Pt2(CO)2Cl4 in solid form, molecular crystal, space group P42/m, 2 formula units per primitive cell | rev-vdW-DF2 | average Pt-Cl bond distance 2.343 Å | average Pt-C bond distance 1.827 Å | shortest non-bonded O...C distance between molecules 3.21 Å | shortest intermolecular Cl···Cl distance 3.65 Å | shortest non-bonded Cl...C distance between molecules 3.68 Å | shortest intermolecular Pt···Pt distance 3.69 Å